Simulation summary

V_Si near the polar-face nitrided SiO<sub>2</sub>–4H-SiC interface, 6.4 Å into the 4H-SiC from interface 2, the C face, (000-1), of 4H-SiC against nitrided SiO2, at a site bonded to 4 C
functional: HSE
remark: one site in one model; one charge is only metastable; this method missed its lab check
E<sub>vert</sub>(-3 → -4) − E<sub>V</sub> in 4H-SiC: 3.59 eV
reorganization energy in the final charge state, q = -3 → -4: 0.42 eV
E<sub>vert</sub>(-4 → -3) − E<sub>V</sub> in 4H-SiC: 2.80 eV
reorganization energy in the final charge state, q = -4 → -3: 0.36 eV
configuration-coordinate difference ΔQ between the -3 and -4 charge states: 0.9 amu^½ Å